HSE06 on r2SCAN geometries run on amorphous gallium-zinc oxide (1:2 Ga:Zn), Zn atom (bonded to 4 O; 2.89 Å from the defect) at an O vacancy with one H 3.8 Å away (charge -1; as H on metal; the missing O was bonded to 2 Ga and 1 Zn; the metals nearest to the vacant site are Zn at 1.7 Å, Ga at 1.8 Å, Zn at 2.1 Å, Zn at 2.4 Å and Zn at 2.8 Å) (remark: such values missed their lab check; a learned potential made the glass; metals trap two of the electrons, and in HSE06 such forms are almost never as stable as charge +1) finished: QCC C_Q for Zn-67 = 25.1 MHz